Simulation summary

| formula | functional | valence offset (film less substrate) [eV] | conduction offset (film less substrate) [eV] |
|---|---|---|---|
| P42/mnm ZnSb2O6(101) on R-3c Al2O3(01-12) | r2SCAN+rVV10 with HSE06 band edges | 0.196 | -5.19 |